Computed values

When Ba substituting for La (Ba_La) in scheelite lanthanum niobate (1 in 4) is calculated with DFT (LDA) (remark: doubtful: it includes the strain energy of another functional's geometry), the substitution energy is 4.6 eV.
We ran DFT-PBEsol on C substituting for N (C_N) in hexagonal tantalum nitride [#194] (1 in 18) (remark: doubtful: it includes the strain energy of another functional's geometry) and found that its substitution energy is 1.1 eV.
When Ge substituting for Si (Ge_Si) (site 2 of 4) in triclinic silica [#1] (1 in 8) is calculated with DFT (LDA) (remark: doubtful: it includes the strain energy of another functional's geometry), the substitution energy is 3.5 eV.
When Ta substituting for Sn in Ba2SnTiO6 [Fm-3m] (1 in 4) is calculated with DFT (LDA) (remark: doubtful: it includes the strain energy of another functional's geometry), the substitution energy is -3.5 eV.
When Fe substituting for Ir in Zr2IrAuSn2 [R3m] (1 in 4) is calculated with PET-OMat-S (machine-learned potential), the substitution energy is 1.5 eV.
When C substituting for Si (C_Si) in orthorhombic ordered PdSi0.5Ge0.5 [#26] (1 in 8) is calculated with PET-OMat-S (machine-learned potential), the substitution energy is 4.1 eV.
We ran DFT-PBE on Si substituting for As (Si_As) in triclinic ordered Rb0.5K0.5AsF6 [#2] (1 in 4) (remark: doubtful: it includes the strain energy of another functional's geometry) and found that its substitution energy is -2.9 eV.
We ran PET-OMat-S (machine-learned potential) on Ti substituting for Sc (Ti_Sc) in C15 Ni2Sc (1 in 8) and found that its substitution energy is 0.6 eV.
When La substituting for Th (La_Th) in tetragonal Tc2ThSi2 [#139] (under +1.6% of biaxial strain in the (001) plane (on the ordered crystal's own axes), 1 in 5) is calculated with PET-OMat-S (machine-learned potential), the substitution energy is 0.5 eV.
When Zn substituting for Ga in Cu2InGaO4 [P-3m1] (1 in 4) is calculated with DFT-PBE, the substitution energy is 1.4 eV.
We ran DFT (LDA) on Ge substituting for As (site 3 of 3) in Al6PAs3Sb2 [P1] (1 in 6) (remark: doubtful: it includes the strain energy of another functional's geometry) and found that its substitution energy is 1.4 eV.
We ran DFT-PBEsol on Si substituting for Ga (Si_Ga) in stannite GaZn2CuS4 (1 in 4) and found that its substitution energy is 1.9 eV.